First-principles data

At the r2SCAN level, an atomically thin sheet of Si3H shows a CBM depth below vacuum of 3.62 eV.

At the r2SCAN level, Zn5CdO6 (P3m1, #156) shows a calculated largest energy gap near the Fermi level of 0.600 eV and a calculated energy of the lowest unoccupied state relative to the highest occupied state of 0.600 eV.

At the MACE-MPA-0 (machine-learned potential) level, ordered Ta0.5Nb1.5O5 (Pm, #6) shows a bulk elastic modulus of 37 GPa.

At the PBEsol level, a neutral nitrogen vacancy (next to 3 Al and 1 Ga) in ordered Ga0.5Al0.5N (P3m1, #156) (36-atom supercell) shows a mean outward displacement of first-shell atoms from the defect site of -0.022 Å and a maximum host-atom displacement of 0.084 Å.

At the HSE06@PBE level, SnHfO4 (Cmmm, #65) shows a calculated largest energy gap near the Fermi level of 3.909 eV and a calculated energy of the lowest unoccupied state relative to the highest occupied state of 3.909 eV.

At the PBEsol level, the Sn2CdNi(10-10) surface (P-3m1, #164) (7.3 Å slab) shows an average nearest-neighbour interatomic distance of 2.571 Å, a slab thickness d between the centres of the outermost atoms of 5.856 Å and a shortest interatomic distance of 2.513 Å.

At the PET-OMat-S (machine-learned potential) level, substitutional aluminum on the silicon site (site 1 of 2) in SnSi2Ge3 (Pmn2_1, #31) (1 out of 8) shows a substitution energy E_sub of 0.03 eV.

At the PBEsol level, the FeNi(11-20) surface (P-6m2, #187) (6.2 Å slab) shows a surface energy of 2.63 J/m².